## Ir3Ni3Zr2 (Pmmm), copper-on-nickel substitution (next to 6 Ir, 2 Ni and 4 Zr), 1 in 12
HSE06 hybrid DFT results
substitution energy: 0.20 eV

## Ag2Al (Cm), (010) surface, 8.7 Å film
HISS results
calculated band gap: 0.00 eV